Computed values

| compound | symmetry | measured | functional | E_f [eV per atom] |
|---|---|---|---|---|
| BaCu2As2 | I4/mmm | - | r2SCAN+rVV10 | -0.63 |
| KNbS2 | P63/mmc | - | r2SCAN+rVV10 | -1.42 |
| rhombohedral SnTe₂Tl | R-3m | - | r2SCAN+rVV10 | -0.29 |
| tetragonal GeN₂Sr | I-42d | - | r2SCAN | -0.71 |
| cubic LiTeTl | F-43m | - | r2SCAN+rVV10 | -0.63 |
| triclinic lithium yttrium molybdate | P-1 | - | r2SCAN | -2.60 |
| monoclinic AlReSi₃W₇ | C2 | - | r2SCAN | -0.10 |
| orthorhombic BrClGe | Pnma | - | r2SCAN+rVV10 | -0.73 |
| hexagonal LaPtSi | P-6m2 | - | r2SCAN | -1.22 |
| KVF6 | R-3 | - | r2SCAN+rVV10 | -3.12 |
| cubic LiRh₄Y | F-43m | - | r2SCAN | -0.45 |
| HoPd2Ge2 | I4/mmm | - | r2SCAN | -0.82 |
| Zr3Mo2Si3B | P63/mcm | - | r2SCAN | -0.76 |
| monoclinic Li₂O₄UZn | Cm | - | r2SCAN+U | -2.47 |
| hexagonal FIrLi₂ | P6₃/mmc | - | optB86b-vdW | -1.59 |
| orthorhombic OsPSb | Pmn2₁ | - | r2SCAN+rVV10 | -0.28 |
| ThCr2Si2-type Ir₂Si₂Y | - | - | r2SCAN | -1.18 |
| monoclinic tin monosulfide | P2₁/m | SnS (Pnma): formation enthalpy = -100 kJ/mol (298 K) | vdW-DF-cx | -0.51 |
| orthorhombic ClF₆NO₂ | Cmc2₁ | - | r2SCAN+rVV10 | -0.64 |
| CdZrO3 | R3c | - | r2SCAN+rVV10 | -2.76 |
| trigonal Cs₂I₆InSc | P-3m1 | - | r2SCAN+rVV10 | -1.38 |
| rhombohedral BaP₂Pb₂ | R-3m | - | r2SCAN | -0.64 |
| rocksalt titanium nitride | Fm-3m | formation enthalpy = -338 kJ/mol (fcc) | r2SCAN+rVV10 | -2.02 |
| AgReO4 | P42/m | AgReO4 (I41/a): formation enthalpy = -176 kcal/mol (298 K) | r2SCAN | -1.32 |